First-principles data

Y3GeS2 (space group P-3m1)
functional: r²SCAN
field gradient Vzz (Ge): 2.40 ×10²¹ V/m²
field gradient's asymmetry (Ge): 0.00
quadrupole coupling size (Ge): 11.4 MHz
highest NQR line (Ge): 1.89 MHz
field gradient Vzz (S): -1.25 ×10²¹ V/m²
field gradient's asymmetry (S): 0.00